DFT results

| Crystal | Space group | Case | Method | Remark | Result |
|---|---|---|---|---|---|
| amorphous SiO2 surface with 4.1 OH groups per nm² | - | band of the torsion of OH bonded to Si (the higher in wavenumber of 2 such; one mode per cell) at the reacting site after the step O-H* + HfCl4 → O-HfCl3* + HCl, lateral cell size 1.5 nm² | rev-vdW-DF2 | such values missed their lab check in r2SCAN+rVV10; one small patch, and a learned potential made the glass; the product may have lower forms; less sure, as it couples to atoms that were held | ν̃_harm 602 cm^-1 |
| 4H-silicon carbide | - | complex of interstitial C and a Ti substitutional on Si (C(i)–Ti(Si)), 4H polytype, charge +2, Cs symmetry, local vibrational mode: the highest of 2, mainly a stretch of C-C | DFT-r2SCAN | - | ν_harm 1704 cm^-1; harmonic LVM frequency (defect carbon as ¹³C instead of ¹²C) 1673 cm^-1; harmonic wavenumber for ¹²C → ¹³C substitution at a site 1.27 Å from the C atom of the defect 1669 cm^-1 |
| otherwise H-covered Si(110) | - | gain peak (mostly the Si-H stretch of SiH bonded to Ge) in the infrared difference spectrum (after less before, reacting groups only, field normal to the surface, 20 cm-1 line width) of the step SiH3* → SiH* + H2(g) (at two bonded surface atoms (Ge-SiH3 and Ge-H)), 1.3 nm² cell | r2SCAN+rVV10 | the product may have lower forms | ν̃_harm 2020 cm^-1 |
| IGZO | No. 10 | F at an interstitial site (F(i)), Ga and Zn ordered in rows, charge -1, Cs symmetry, local vibrational mode: the 2nd highest of 3, mostly of atoms other than the defect's F | DFT-r2SCAN | its lab check passed, but had no case like this | ν_harm 740 cm^-1 |